Simulation summary

Within TASK on r2SCAN+rVV10 geometries, the W/o-Hf0.5Zr0.5O2/W stack in short circuit ((001)-oriented Pca2_1 film, (110)-oriented metal) (8 cation planes thick, ordered alloy, bcc W strained to fit the film, single domain, polarization counted from cubic fluorite, with Si in place of all the outermost cations at its top interface) (remark: not checked against measurements; an interface reacted; such voltages were far off in lab checks, mostly with the wrong sign) is found to have a built-in voltage (Φ_Bn,top − Φ_Bn,bottom)/q at D = 0 of -0.19 V.

A Ga atom (bonded to 4 O at 1.82 to 1.91 Å) (the lower in coupling of 2 such) in a-Ga-Zn-O (cation ratio Ga:Zn = 5:1) (non-defective cell, melt-quench realization 3) was studied in HSE06 on r2SCAN geometries (remark: such values missed their lab check; a learned potential made the glass), where its C_Q(⁷¹Ga) equals 18.2 MHz.

Within HISS, the Hf–vacancy complex (Hf_Al–v_N) in aluminum nitride (net magnetization 1 μB (q = +3), 0 μB (q = +2)) (remark: the pair isn't bound at some charges; such values missed their lab check) is found to have a photoluminescence linewidth at 0 K for recombination of a conduction-band electron with the defect in charge state +3 of 0.48 eV.

boundary diffusion of Si along the Σ5 (001) TGB in face-centered cubic Ir was studied in RPBE (remark: the same calculation in r2SCAN missed its lab check), where its diffusion activation energy along [310], including any defect formation equals 1.96 eV and its diffusion activation energy along [-130], including any defect formation equals 1.96 eV.

Within rev-vdW-DF2, HF on Al/Ir-terminated IrAl(110) in the presence of preadsorbed fluorine (11.7 × 10¹⁴ atoms/cm²) (lateral cell area: 1.02 nm²) (remark: the surface itself rearranges; the layer rearranges into a lower form than its reference; may include a further rebuilding of the surface) is found to have a nearest surface Al distance from adsorbate F of 1.99 Å and an intra-adsorbate F–H bond length of 1.02 Å.

The etch step *Zr + *OH + HCl(g) + H2O(g) → *Zr-Cl + H2O(g) + H2O(g) (HCl turning OH into H2O, with H2O as the proton's relay) on hydroxylated m-ZrO2(001), bridging OH 7.5 nm⁻² (1.07 nm² slab model) was studied in r2SCAN+rVV10, where its newly formed Zr–Cl bond distance in the product state equals 2.55 Å.

Within r2SCAN+rVV10, La,Nb co-doped antipolar orthorhombic Pbca HfO2 with 6.25% La and 6.25% Nb on the cation sites (0% biaxial strain relative to the polar phase's (001) plane, lowest-energy orientation for this phase, one Hf28La2Nb2O64 SQS cell) (remark: not checked against measurements) is found to have a calculated energy gap (counting any defect levels) of 3.4 eV.

Within ωB97M-V//ωB97X-D3(BJ), the reactant complex of the gas-phase reaction MoCp2 + Si(OH)(CH3)(OSiH3)2 → MoH(OSi(CH3)(OSiH3)2)Cp2 (triplet; second reactant: a molecular model of a silanol beside a methyl; surface modeled: a low-k organosilicate) (remark: not checked against measurements) is found to have a H_rel (298 K, separated reactants as zero) of -41.6 kJ mol⁻¹.

Within rev-vdW-DF2 on r2SCAN+rVV10 geometries, one Sc atom on free-standing single-layer h-BN with an SW (55-77) defect (remark: the same calculation in r2SCAN+rVV10 missed its lab check) is found to have an adsorption energy at the most stable site, relative to the isolated atom (positive = bound) of 4.57 eV and an energy relative to an adatom on the pristine sheet at its deepest site of -4.03 eV.

Within r2SCAN with half a core hole, an O atom (neighbours Ga at 1.92 Å (which has 5 O), Zn at 1.98 Å (5 O), In at 2.08 Å (6 O)) in a-InGaZnO4 obtained at a quenching rate of 270 K ps⁻¹ (pristine structure from quench run 8, 1 eV line broadening, absolute energy scale set by the measured peak of ZnO) (remark: not checked against measurements; a learned potential made the glass) is found to have an absolute height of the 1st of 4 peaks in the oxygen K-edge absorption spectrum of 0.84 Mb, a peak absorption cross section at the oxygen K edge (2nd peak out of 4) of 0.92 Mb, a maximum cross-section of the 3rd of 4 peaks in the O K-edge absorption spectrum of 0.99 Mb and an oxygen K-edge X-ray absorption cross section at peak 4 of 4 of 0.85 Mb.

Within harmonic transition-state theory on rev-vdW-DF2, cyclo[C(O)CH2CH2CHCHCH2CH2CH]_ad + O_ad → cyclo[C(O)CH2CH2CCHCH2CH2CH]_ad + OH_ad on the (111) surface of Pt (remark: this method missed its lab check on barriers) is found to have a log10 of the forward rate coefficient in s⁻¹ per surface site at 200 °C, for unit coverages of the reactants of 3.2, a log10 of the forward rate coefficient in s⁻¹ per surface site at 300 °C, for unit coverages of the reactants of 5.0, a log10 of the forward rate coefficient in s⁻¹ per surface site at 400 °C, for unit coverages of the reactants of 6.2 and a 300 °C reverse rate constant per site at unit coverages, log10(k/s⁻¹) of 4.3.

An H atom (neighbours Ga at 1.64 Å (which has 3 O), Ga at 1.73 Å (3 O); nearest O at 2.31 and 2.55 Å) at an O vacancy holding one H (charge 0; as H on metal; the missing O was bonded to 2 Ga and 1 Zn; nearest metals Ga at 1.9 Å, Ga at 2.1 Å, Zn at 2.5 Å, Zn at 2.8 Å and Zn at 2.8 Å) in a-Ga-Zn-O (cation ratio Ga:Zn = 1:5) was studied in LAK on r2SCAN geometries (remark: a learned potential made the glass; it may ionize in a larger cell; this form is never the stable one in HSE06), where its integrated s spin density within the atom's PAW sphere equals 0.001 electrons.